cubic diamond (C), (111) surface plane, d_slab = 12.4 Å, hydrogen termination
functional: DFT (PBEsol)
E_vac − E_VBM: 3.32 eV

α-GaF3(10-10) slab, 5.7 Å thick film
functional: HSE06@PBE
E_vac − E_VBM: 11.62 eV

In3GaN4 in Cm, (010) surface, 7.0 Å film
functional: DFT (r2SCAN)
E_vac − E_VBM: 5.58 eV

rhombohedral MnZnTe2(11-20) slab in No. 160, 4.3 Å thick film
functional: DFT (PBEsol)
remark: not the ground state
E_vac − E_VBM: 4.77 eV

ZrS3, sheet
functional: hybrid DFT (HSE06)
E_vac − E_VBM: 6.59 eV

rock-salt PbSe(001) slab in No. 225, 9.2 Å thick film
functional: DFT (PBEsol)
E_vac − E_VBM: 4.46 eV

Sb2SSeTe in R3m, sheet, 1 layer
functional: PBE+D3(BJ)
remark: doubtful
E_vac − E_VBM: 5.85 eV

orthorhombic In2GaP2As(100) slab in No. 44, 6.2 Å thick film
functional: HSE06@PBE
E_vac − E_VBM: 5.59 eV

InGaSe2 in R3m, sheet, 4 layers
functional: PBE+D3(BJ)
remark: doubtful
E_vac − E_VBM: 4.95 eV

3R-MoSe2, ultrathin sheet, layer count 1
functional: revTPSS
E_vac − E_VBM: 5.38 eV

rhombohedral PbSnI6 in No. 146, ultrathin sheet, 2 monolayers
functional: DFT (r2SCAN)
E_vac − E_VBM: 6.39 eV

rhombohedral MgZnTe2(11-20) slab in No. 160, 8.8 Å thick film
functional: HSE06@PBE
E_vac − E_VBM: 6.00 eV